First-principles data

* gaseous Mo(CO)3, name: tricarbonylmolybdenum: PBE0-D3(BJ)//ωB97X-D3(BJ) (remark: not checked against measurements) vertical EA 1.22 eV, adiabatic electron affinity EA_ad 1.28 eV, first VDE of the corresponding monoanion 1.30 eV
* adsorbed SiO on Mo(110): detailed balance with unit sticking on r²SCAN+rVV10//rev-vdW-DF2 (remark: the same calculation in rev-vdW-DF2 missed its lab check on binding energies) log10(k$_{d}$/s⁻¹) for desorption at 200 °C -23.3, log10(k$_{d}$/s⁻¹) for desorption at 300 °C -16.4, log10(k$_{d}$/s⁻¹) for desorption at 400 °C -11.6
* Si, Au on a lattice site adjacent to C on a lattice site (AuSi–CSi), overall spin moment 0 μB when the defect charge is +1, 1 μB when it is 0: HISS (remark: such values missed their lab check) emission bandwidth at 0 K for electron capture by a center of charge +1 0.12 eV, free-to-bound emission linewidth at 0 K (hole capture in charge state 0) 0.11 eV
* freestanding (001)-oriented nonpolar Pbcn ZrO$_{2}$ thin film with a thickness of 6 cation layers, indexed in a 5.0 × 5.6 × 5.2 Å basis, double-sided H$_{2}$O adsorption, 2 per side per 28 Å² cell: HSE06 on r²SCAN+rVV10 geometries (remark: not checked against measurements; the Pbcn crystal isn't quite a minimum; it may have no barrier to the lower form; only metastable) excess energy over the bulk monoclinic (P21/c) polymorph and free H$_{2}$O molecules at 0 K 72.1 meV per cation
* amorphous In-Ga-Zn oxide (In:Ga:Zn = 3:1:1), O atom (bonded to 2 In and 2 Ga at 1.93 to 2.30 Å), defect-free, quenched sample 3: LAK on r²SCAN geometries (remark: such values missed their lab check; a learned potential made the glass) ¹⁷O quadrupolar coupling constant C_Q -2.05 MHz
* gas-phase reaction [Lu(OMe)3]2 → 2 Lu(OMe)3: ωB97M(2)//PBE0-D3(BJ) (remark: not checked against measurements) dissociation enthalpy ΔH at 298 K 287.2 kJ mol⁻¹
* the reaction C2H6* → 2 CH3* on Si-terminated tetragonal MoSi2(112): harmonic transition-state theory on optB88-vdW//rev-vdW-DF2 (remark: the same calculation in rev-vdW-DF2 missed its lab check on barriers) base-10 logarithm of the forward reaction rate constant in s⁻¹ at 200 °C -9.3, base-10 logarithm of the forward reaction rate constant in s⁻¹ at 300 °C -5.5, base-10 logarithm of the forward reaction rate constant in s⁻¹ at 400 °C -2.8, log10(k$_{rev}$/s⁻¹) at 300 °C, per site at unit coverages -15.6, log10 of the probability of reaction per surface impingement from the gas at 300 °C -17.0
* rutile-structured TiO$_{2}$ with Ti-site co-substitution of 1 Sc and 1 Ta per 8-f.u. supercell, stress-free P1 structure, lowest-energy arrangement identified: GGA-PBEsol (remark: not checked against measurements; functionals give different space groups) lowest zone-centre optical mode frequency (24-atom cell, LO–TO splitting neglected) 47 cm-1, maximum zone-center optical frequency ω$_{max}$ for the 24-atom cell excluding LO-TO splitting 830 cm-1